Calculated properties

c-In2O3, Mn substitutional on In, charge +1, spin 3/2, on the In site with 6 O at a mean 2.18 Å, about S6 symmetry, nucleus: O with 4 In at 2.12 to 2.24 Å, 4.06 Å from the atom with the most spin, mean of 6 alike by PBEsol on HSE06 geometries -> isotropic ¹⁷O hyperfine coupling a -1.38 MHz, axial ¹⁷O hyperfine coupling b (A∥ = a + 2b) -0.38 MHz, quadrupole coupling eQVzz/h of ¹⁷O -1.37 MHz, net spin on the atom (in its Voronoi cell) 0.010 electrons
clean Ru(0001), reaction Ru(EtCp)(NC4H4) → Ru(EtCp)* + NC4H4* (Ru(EtCp)(NC4H4) = (ethylcyclopentadienyl)(pyrrolyl)ruthenium) at a full inhibitor layer of butanethiol (bound by BuSH → C4H9S* + ½ H2; 5.7 per nm²), less one molecule per cell,, 1.57 nm² of surface per supercell by r²SCAN+rVV10 (remark: an unconfirmed saddle; the inhibitors move aside, over an unknown barrier) -> Bader charge of the reacting N atom at the transition state -1.22 e